Simulation summary

| formula | symmetry | method | density of states within about 0.2 eV of the Fermi energy [states/eV per atom] | average Fermi velocity [10⁵ m/s] | ħω_p (directional average) [eV] | ⟨ρλ⟩ (orientational average) [10⁻¹⁶ Ω m²] |
|---|---|---|---|---|---|---|
| B2 LuAu | Pm-3m, cubic | r2SCAN | 0.462 | 7.752 | 6.217 | 11.04 |